compound	space group	case	functional	remark	result
Co2Fe7	P-31m	-	PET-OMat-S (machine-learned potential)	-	volume 10.7 Å³/atom
RaAlO6I	P312	-	MGGAC	doubtful	hole mass (harmonic mean over directions) 2.603 m_e
GaIn4P4Sb	Imm2	-	DFT (PBEsol)	-	bulk modulus 63 GPa
zinc tin trioxide	Amm2	on the lattice of ZnGeO3	PBE0+SOC	-	lowest optical phonon at the zone centre (negative if imaginary) -159.8 cm⁻¹
MgHfN2	I-42d	-	RPA@r2SCAN	-	energy of formation -1.37 eV/atom
CaHf2O6Sr	Imm2	-	DFT (LDA)	-	energy of formation -3.81 eV/atom
Cu3Ti5	P-4m2	-	PET-OMat-S (machine-learned potential)	-	shear modulus (Hill average) 58.46 GPa; Young's modulus (Hill average) 150.8 GPa; elastic constant C11 217.1 GPa; elastic constant C12 70.50 GPa; elastic constant C13 64.87 GPa; elastic constant C33 241.1 GPa
As4CdO14Zn3	P1	-	MACE-MPA-0 (machine-learned potential)	-	energy of formation -1.44 eV/atom